Computed values

When neutral antisite manganese on the tin sublattice (6-fold site) in manganese copper tin sulfide Mn3CuSn2S8 (space group R3m, No. 160) (28-atom supercell, elemental reference states) is calculated with DFT-PBEsol, the E_f is -0.47 eV. When a neutral Hf-on-Al antisite (site 2 of 2) in Hf2ZrRhAu2Al3 (space group Amm2) (36-atom cell, from the pure elements) is calculated with PET-OMat-S (machine-learned potential), the E_f is 1.28 eV. We ran SevenNet-0 (machine-learned potential) on a neutral ruthenium-site vacancy in intermetallic VRu2Zn (space group Fm-3m, No. 225) (32-atom supercell, elemental reference states) and found that its E_f is 1.38 eV. When neutral antisite gold on the cesium sublattice in cesium rubidium gold phosphide CsRbAuP (space group Amm2, No. 38) (32-atom supercell, elemental reference states) is calculated with PET-OMat-S (machine-learned potential), the E_f is 0.14 eV. We ran BEEF-vdW on a neutral carbon interstitial defect in intermetallic MgAg3Ga3 (space group R-3, No. 148) (28-atom supercell, elemental reference states) (remark: doubtful: it includes the strain energy of another functional's geometry) and found that its E_f is 1.61 eV. When a neutral cadmium-site vacancy in Mg2CdTeO6 (space group R3, No. 146) (40-atom supercell, elemental reference states) is calculated with PBEsol+D3(BJ) (remark: doubtful: it includes the strain energy of another functional's geometry), the E_f is 5.76 eV. We ran DFT-r2SCAN on a neutral germanium-site vacancy in TaWGe2Si2 (space group P4/mmm, No. 123) (24-atom supercell, elemental reference states) and found that its E_f is 2.46 eV. When a neutral oxygen-site vacancy (site 2 of 7) in LiInP2O7 (space group P2_1, No. 4) (44-atom supercell, elemental reference states) is calculated with MACE-MPA-0 (machine-learned potential), the E_f is 4.46 eV.